r2SCAN+rVV10 run on GaMe3 adsorbed on fluorinated bixbyite In2O3(111), with 10.1 F per nm², coverage 0.56 per nm², intact (remark: one of several forms of this termination; at best metastable, as a reacted form is lower in r2SCAN+rVV10; a bond of the surface opens) finished: shortest bond from adsorbate C to surface In = 2.56 Å, shortest bond from adsorbate Ga to surface F = 2.03 Å, largest change in Ga-C bond length on adsorption = 0.096 Å